DFT results

formula & system & theory & remark & result \\
\hline
a-InGaZnO4 cooled at a rate of 270 × 10¹² K/s & O atom (bonded to 1 In and 3 Zn; 3.93 Å from the defect) at an O vacancy (charge 0; the missing O was bonded to 2 In, 1 Ga and 1 Zn; nearest metals Zn at 1.8 Å, In at 1.9 Å, In at 2.7 Å, Ga at 3.3 Å and Ga at 3.5 Å) & HSE06 on r2SCAN geometries & such values missed their lab check; a learned potential made the glass; includes a lasting rearrangement of the glass & nuclear quadrupole coupling constant C_Q of ¹⁷O -2.63 MHz \\
amorphous GaZnO_x (Ga/Zn = 1/5) & O atom (bonded to 2 Ga and 1 Zn; 3.72 Å from the defect) at an O vacancy (charge +2; the missing O was bonded to 4 Zn; nearest metals Zn at 2.3 Å, Zn at 2.7 Å, Zn at 2.8 Å, Zn at 3.4 Å and Zn at 3.7 Å) & LAK on r2SCAN geometries & such values missed their lab check; a learned potential made the glass & nuclear quadrupole coupling constant C_Q of ¹⁷O 4.82 MHz \\
In-Ga-Zn oxide (amorphous, 1:3:2 metal atomic ratio) & O atom (bonded to 2 Ga and 1 Zn; 3.80 Å from the defect) at interstitial H (charge -1; as H on metal; nearest metals Zn at 1.9 Å, In at 1.9 Å, Ga at 2.6 Å, In at 2.8 Å and Zn at 2.8 Å) & r2SCAN & such values missed their lab check; a learned potential made the glass; usually not the lowest form at this charge; includes a lasting rearrangement of the glass & nuclear quadrupole coupling constant C_Q of ¹⁷O 4.25 MHz; asymmetry η_Q of the quadrupole coupling tensor 0.44 \\
amorphous In-Ga-Zn oxide (In:Ga:Zn = 1:1:4) & O atom (bonded to 1 Ga and 3 Zn; 3.24 Å from the defect) at an O vacancy (charge 0; the missing O was bonded to 1 In, 1 Ga and 2 Zn; nearest metals Ga at 1.6 Å, Zn at 1.7 Å, In at 2.4 Å, Zn at 2.6 Å and Zn at 3.3 Å) & LAK on r2SCAN geometries & such values missed their lab check; a learned potential made the glass & nuclear quadrupole coupling constant C_Q of ¹⁷O -2.28 MHz \\
amorphous Ga-Zn oxide (Ga:Zn = 1:1) & O atom (bonded to 1 Ga and 2 Zn; 3.19 Å from the defect) at interstitial H (charge +1; as a hydroxyl; nearest metals Zn at 2.4 Å, Zn at 2.4 Å, Zn at 2.5 Å, Ga at 2.6 Å and Ga at 2.7 Å) & HSE06 on r2SCAN geometries & such values missed their lab check; a learned potential made the glass; includes a lasting rearrangement of the glass & nuclear quadrupole coupling constant C_Q of ¹⁷O 5.73 MHz \\
amorphous InZnO_x (In/Zn = 1/1) & O atom (bonded to 3 In and 1 Zn; 3.45 Å from the defect) at an O vacancy holding one H (charge +1; as H on metal; the missing O was bonded to 2 In and 1 Zn; nearest metals In at 2.0 Å, Zn at 2.1 Å, In at 2.2 Å, In at 3.1 Å and Zn at 3.7 Å) & HSE06 on r2SCAN geometries & such values missed their lab check; a learned potential made the glass & nuclear quadrupole coupling constant C_Q of ¹⁷O -2.61 MHz \\
amorphous In2O3 & O atom (bonded to 3 In; 3.22 Å from the defect) at an O vacancy (charge +2; the missing O was bonded to 3 In; nearest metals In at 2.2 Å, In at 2.6 Å, In at 2.7 Å, In at 3.4 Å and In at 3.7 Å) & LAK on r2SCAN geometries & such values missed their lab check; a learned potential made the glass; includes a lasting rearrangement of the glass & nuclear quadrupole coupling constant C_Q of ¹⁷O 4.88 MHz \\
In-Ga-Zn oxide (amorphous, 3:1:2 metal atomic ratio) & O atom (bonded to 1 In and 3 Zn at 1.92 to 2.14 Å), quenched sample no. 3, free of defects & r2SCAN & such values missed their lab check; a learned potential made the glass & nuclear quadrupole coupling constant C_Q of ¹⁷O 1.87 MHz; asymmetry η_Q of the quadrupole coupling tensor 0.64 \\
amorphous In-Ga-Zn oxide (In:Ga:Zn = 5:1:6) & O atom (bonded to 3 In and 1 Zn; 3.18 Å from the defect) at an O vacancy (charge +2; the missing O was bonded to 1 In, 1 Ga and 2 Zn; nearest metals In at 2.2 Å, Zn at 2.6 Å, Zn at 2.8 Å, Ga at 2.9 Å and Zn at 3.0 Å) & LAK on r2SCAN geometries & such values missed their lab check; a learned potential made the glass; the structure isn't a minimum in HSE06 & nuclear quadrupole coupling constant C_Q of ¹⁷O -2.50 MHz \\
In-Ga-Zn oxide (amorphous, 4:2:3 metal atomic ratio) & O atom (bonded to 1 In, 1 Ga and 1 Zn; 2.67 Å from the defect) at interstitial H (charge -1; as H on metal; nearest metals In at 1.8 Å, In at 2.1 Å, Zn at 2.5 Å, Ga at 2.5 Å and Zn at 3.2 Å) & r2SCAN & such values missed their lab check; a learned potential made the glass; usually not the lowest form at this charge & nuclear quadrupole coupling constant C_Q of ¹⁷O 5.93 MHz; asymmetry η_Q of the quadrupole coupling tensor 0.07 \\
amorphous GaZnO_x (Ga/Zn = 5/1) & O atom (bonded to 3 Ga; 3.93 Å from the defect) at an O vacancy (charge 0; the missing O was bonded to 3 Ga; nearest metals Ga at 1.5 Å, Ga at 1.6 Å, Ga at 2.2 Å, Ga at 3.4 Å and Ga at 3.7 Å) & LAK on r2SCAN geometries & such values missed their lab check; a learned potential made the glass & nuclear quadrupole coupling constant C_Q of ¹⁷O 4.39 MHz \\
amorphous In-Ga-Zn oxide (In:Ga:Zn = 2:1:1) & O atom (bonded to 2 In and 2 Zn at 1.94 to 2.10 Å), defect-free, quenched sample 4 & r2SCAN with semicore states & such values missed their lab check; a learned potential made the glass & nuclear quadrupole coupling constant C_Q of ¹⁷O 1.68 MHz \\
amorphous In-Ga-Zn oxide (In:Ga:Zn = 1:2:1) & O atom (bonded to 1 In, 1 Ga and 2 Zn; 3.18 Å from the defect) at interstitial H (charge -1; as a hydroxyl; nearest metals Ga at 2.4 Å, Zn at 2.5 Å, Zn at 2.5 Å, In at 2.6 Å and Ga at 2.8 Å) & r2SCAN & such values missed their lab check; a learned potential made the glass; metals trap two of the electrons, and in HSE06 such forms are almost never as stable as charge +1 & nuclear quadrupole coupling constant C_Q of ¹⁷O -1.67 MHz; asymmetry η_Q of the quadrupole coupling tensor 0.21 \\
In-Ga-Zn oxide (amorphous, 2:2:1 metal atomic ratio) & O atom (bonded to 3 Ga at 1.83 to 1.89 Å), quenched sample no. 2, free of defects & LAK on r2SCAN geometries & such values missed their lab check; a learned potential made the glass & nuclear quadrupole coupling constant C_Q of ¹⁷O 4.86 MHz \\
In-Ga-Zn oxide (amorphous, 1:3:6 metal atomic ratio) & O atom (bonded to 2 In, 1 Ga and 1 Zn; 3.18 Å from the defect) at interstitial H (charge -1; as a hydroxyl; nearest metals Ga at 2.3 Å, Zn at 2.4 Å, Zn at 2.7 Å, Zn at 2.8 Å and In at 3.0 Å) & r2SCAN & such values missed their lab check; a learned potential made the glass; metals trap two of the electrons, and in HSE06 such forms are almost never as stable as charge +1 & nuclear quadrupole coupling constant C_Q of ¹⁷O -2.62 MHz; asymmetry η_Q of the quadrupole coupling tensor 0.57 \\
In-Ga-Zn oxide (amorphous, 4:1:1 metal atomic ratio) & O atom (bonded to 1 In, 1 Ga and 2 Zn at 1.84 to 2.31 Å), quenched sample no. 1, free of defects & r2SCAN & such values missed their lab check; a learned potential made the glass & nuclear quadrupole coupling constant C_Q of ¹⁷O 3.65 MHz; asymmetry η_Q of the quadrupole coupling tensor 0.58 \\